Simulation summary

We ran rev-vdW-DF2//r2SCAN+rVV10 on the reaction SiH3(g) + Cl* → SiH3Cl(g) (abstraction by a radical) at a surface Si atom on Cl-covered Si(111) (1.15 nm² cell) (remark: r2SCAN+rVV10 missed its lab check on barriers; a barrierless path may exist) and found that its activation barrier (from the adsorbed state) is 0.02 eV, its transition-state energy (relative to the separated reactants) is -0.14 eV, its reverse barrier (from the adsorbed products) is 0.68 eV and its overall barrier (largest rise from any state to a later one, desorption included) is 0.33 eV.
When the elementary step SiBrI$_2$* + * → SiBrI* + I* on TaSi$_2$(10-12) with Si termination is calculated with harmonic transition-state theory on r2SCAN+rVV10//rev-vdW-DF2 (remark: the same calculation in rev-vdW-DF2 missed its lab check on barriers), the log10 of the forward rate constant in s⁻¹ (200 °C) is 11.7, the log10 of the forward rate constant in s⁻¹ (300 °C) is 11.9 and the log10 of the forward rate constant in s⁻¹ (400 °C) is 12.0.